We ran HSE06 on the (116) surface of CuAl2AsSe2 (I-4m2) (ending in CuAl2AsSe2 over CuAl2AsSe2, from the bulk band edges) and found that its valence band maximum below the vacuum level is 5.64 eV.
We ran HSE06 on substitutional lanthanum on the mercury site ($\mathrm{La_{Hg}}$) in beta-mercury(II) sulfide (F$\bar{4}$3m, No. 216) and found that its (+/0) thermodynamic transition level above the valence band edge is 0.39 eV and its (+/0) thermodynamic transition level below the conduction band edge is 0.00 eV.
We ran r2SCAN with HSE06 band edges on substitutional sulfur on the oxygen site ($\mathrm{S_{O}}$) in α-dilithium oxide and found that its zero-phonon line for electron capture in charge state +1 is 5.53 eV, its d$_{FC}$ (electron capture, initial charge state +1) is 0.86 eV, its mean phonon energy ħω for electron capture at q = +1 is 80 meV, its lower bound on the HR factor for electron capture at charge +1 is 10.7, its classical barrier for nonradiative electron capture in the +1 charge state is 6.38 eV and its peak emission energy E$_{em}$ for electron capture at charge +1 (if radiative) is 4.68 eV.
When substitutional hafnium on the yttrium site ($\mathrm{Hf_{Y}}$) in Y$_2$(CN$_2$)$_3$ (yttrium cyanamide) (C2/m, No. 12) is calculated with DD-RSH-CAM, the (+/-) thermodynamic transition level above the valence band edge is 4.15 eV and the (+/-) thermodynamic transition level below the conduction band edge is 0.39 eV.
We ran DD-RSH-CAM on substitutional hafnium on the aluminum site ($\mathrm{Hf_{Al}}$) in wurtzite aluminium nitride (P6$_3$mc, No. 186) (remark: further charges may be stable) and found that its zero-phonon line (ZPL) for hole capture at q = 0 is 5.62 eV, its relaxation energy E$_{rel}$ (hole capture, initial charge 0) is 1.00 eV, its average phonon energy for hole capture in charge state 0 is 74 meV, its lower bound on the Huang–Rhys factor S for hole capture in charge state 0 is 13.4, its classical hole capture barrier (q = 0) is 5.37 eV and its luminescence peak if a centre of charge 0 captures a hole radiatively is 4.63 eV.
When a chemically disordered alloy of Sr$_3$Si$_{0.125}$Ge$_{0.875}$O (Pnma, No. 62) is calculated with r2SCAN+rVV10, the volume is 25.4 Å³/atom.
When diffusion of zinc-site tin via zinc vacancies in zinc blende ZnS (q = 0) is calculated with r2SCAN, the barrier to long-range migration in three dimensions is 1.34 eV and the energy at the top of the highest solute-atom jump is 1.19 eV.
When a chemically disordered alloy of Bi$_{1.958}$La$_{0.042}$S$_3$ (Pnma, No. 62) is calculated with HSE06, the bandgap calculated with spin–orbit coupling (SOC) is 1.55 eV and the calculated direct gap E$_g$^dir is 2.09 eV.
When substitutional chlorine on the sulfur site ($\mathrm{Cl_{S}}$) in TiS$_2$ (titanium disulphide) (R$\bar{3}$m, No. 166) is calculated with HSE06, the (+/0) thermodynamic transition level above the valence band edge is 0.66 eV and the (+/0) thermodynamic transition level below the conduction band edge is 0.00 eV.
When substitutional tin on the bismuth site ($\mathrm{Sn_{Bi}}$) in Sr$_4$Bi$_2$O$_9$ (P2$_1$/c, No. 14) (2b lattice site, (x, y, z) = (0.5, 0, 0), host decomposition phases as chemical reservoirs) is calculated with r2SCAN with HSE06 band edges (remark: further charges may be stable), the defect formation enthalpy with the Fermi energy at midgap is 1.36 eV.
When YBiOS$_2$ (P4/nmm, No. 129) is calculated with r2SCAN+rVV10, the out-of-plane distance between a layer's outermost nuclei is 10.92 angstrom, the monolayer strain on release from the crystal is -0.2 %, the interlayer d-spacing of the bulk is 13.93 angstrom and the d$_{min}$ (interlayer, atom to atom) is 3.39 angstrom.
When substitutional arsenic on the silicon site ($\mathrm{As_{Si}}$) in La$_4$SiO$_8$ (Pnma, No. 62) (in the growth regime where the defect forms most readily) is calculated with r2SCAN with HSE06 band edges, the defect formation enthalpy with the Fermi energy at midgap is 0.41 eV.
We ran r2SCAN on a random alloy of Au0.492Ag0.508 (Fm-3m) and found that its heat of formation is -0.06 eV atom⁻¹.
When a random alloy of ZnSn0.75Ge0.25As2 (I-42d) is calculated with r2SCAN+rVV10, the mean Sn–As NN distance is 2.61 angstrom and the mean Ge–As NN distance is 2.46 angstrom.
When the (001) surface of Ca5Si3 (I4/mcm) (ending in half a plane of Si over 2 Ca) is calculated with r2SCAN, the γ$_{surf}$ is 0.92 J m-2.
When Pb on Bi's site in BiSc(BO3)2 (R-3) is calculated with r2SCAN with HSE06 band edges, the number of unpaired electrons in the +1 charge state is 0.00, the number of unpaired electrons in the 0 charge state is 1 and the number of unpaired electrons in the -1 charge state is 0.00.
When a copper-on-magnesium antisite defect ($\mathrm{Cu_{Mg}}$) in kesterite-type copper magnesium tin selenide is calculated with DD-RSH-CAM, the (0/-) thermodynamic transition level above the valence band edge is 0.83 eV and the (0/-) thermodynamic transition level below the conduction band edge is 0.52 eV.
When an arsenic-on-sulfur antisite defect ($\mathrm{As_{S}}$) in ScAsS$_3$ (Pnma, No. 62) (4c site (0.3, 0.25, 0.21)) is calculated with r2SCAN+rVV10 with HSE06 band edges, the number of unpaired electrons in the +1 charge state is 0.00, the number of unpaired electrons in the 0 charge state is 1 and the number of unpaired electrons in the -1 charge state is 0.00.
We ran r2SCAN on a (100)-oriented surface of Ti$_3$CO$_3$ (P2$_1$/m, No. 11) (TiO$_2$-terminated, with Ti beneath) and found that its γ$_{surf}$ is 1.28 J m-2.
We ran r2SCAN on a neutral potassium vacancy defect ($\mathrm{Vac_{K}}$) in KNO$_2$ (potassium nitrite) (Cm, No. 8) (in the potassium-rich limit) and found that its formation energy before geometry optimization is 4.88 eV and its Δμ$_{tot}$ is 1 μB.
We ran r2SCAN+rVV10 with HSE06 band edges on a tungsten vacancy defect ($\mathrm{Vac_{W}}$) in WMoS$_4$ (P$\bar{6}$m2, No. 187) (in the growth regime where the defect forms most readily) and found that its defect formation enthalpy with the Fermi energy at midgap is 3.83 eV.
When a self-trapped hole in SnNb2O6 (C2/c) is calculated with r2SCAN, the self-trapping energy is 0.26 eV, the trap level above the valence band edge is 0.93 eV, the strain energy of the distorted lattice is 0.67 eV and the migration barrier is 0.09 eV.
We ran r2SCAN on a (112)-oriented surface of ThPt$_2$Ge$_2$ (P4/nmm, No. 129) (PtGe-terminated, with Th$_2$Pt$_2$Ge$_2$ beneath) and found that its scalar surface stress ½ Tr f (positive if tensile) is 1.5 N/m.
When the (001) surface of CaLa3Au2 (Pmc21) (ending in La over 2 Au, La and Ca) is calculated with r2SCAN, the work function is 2.49 eV.
We ran r2SCAN+U on the (10-11) surface of Na2Mn3Cl8 (R-3m) (ending in Cl over Cl and 2 Mn, from the bulk band edges) and found that its valence band maximum below the vacuum level is 7.13 eV.
We ran r2SCAN with HSE06 band edges on substitutional vanadium on the tungsten site in Ba$_2$SrWO$_6$ (R$\bar{3}$, No. 148) and found that its (2+/+) thermodynamic transition level above the valence band edge is 0.75 eV, its (2+/+) thermodynamic transition level below the conduction band edge is 3.69 eV, its (+/-) thermodynamic transition level above the valence band edge is 1.59 eV, its (+/-) thermodynamic transition level below the conduction band edge is 2.85 eV, its (-/2-) thermodynamic transition level above the valence band edge is 3.76 eV and its (-/2-) thermodynamic transition level below the conduction band edge is 0.68 eV.
We ran r2SCAN+U on a (010)-oriented surface of beta-chromic arsenate (terminated by a half layer of Cr, with O beneath, from the bulk band edges) and found that its EA is 3.58 eV.
When a (110)-oriented surface of Ag$_2$BeSnS$_4$ (I$\bar{4}$2m, No. 121) (terminated by a half layer of Ag, with S beneath) is calculated with r2SCAN, the γ$_{surf}$ is 0.44 J m-2.
We ran r2SCAN on a (010)-oriented surface of RhPS (Pca2$_1$, No. 29) (S-terminated, with Rh beneath) and found that its occupied surface-state energy referenced to the valence band top is 0.18 eV, its energy separation of unfilled surface states below the conduction-band bottom is 0.41 eV and its scalar surface stress ½ Tr f (positive if tensile) is 1.7 N/m.
When a (100)-oriented surface of ZnMn$_2$Se$_4$ (Fd$\bar{3}$m, No. 227) (terminated by a half layer of Zn, with 2 Se beneath) is calculated with r2SCAN, the work function is 5.46 eV.
We ran r2SCAN with HSE06 band edges on an oxygen-on-fluorine antisite defect ($\mathrm{O_{F}}$) in NaVO$_2$F$_2$ (P2$_1$, No. 4) (at (0.12, 1.0, 0.89), Wyckoff 2a) and found that its (3+/2+) thermodynamic transition level above the valence band edge is 0.39 eV, its (3+/2+) thermodynamic transition level below the conduction band edge is 3.47 eV, its (2+/+) thermodynamic transition level above the valence band edge is 0.87 eV, its (2+/+) thermodynamic transition level below the conduction band edge is 2.99 eV, its (+/-) thermodynamic transition level above the valence band edge is 2.00 eV and its (+/-) thermodynamic transition level below the conduction band edge is 1.86 eV.
When an oxygen interstitial ($\mathrm{O_{i}}$) in CdMoTeO$_6$ (cadmium telluromolybdate) (P$\bar{4}$2$_1$m, No. 113) (in the growth regime where the defect forms most readily) is calculated with r2SCAN+rVV10 with HSE06 band edges, the defect formation enthalpy with the Fermi energy at midgap is 2.31 eV.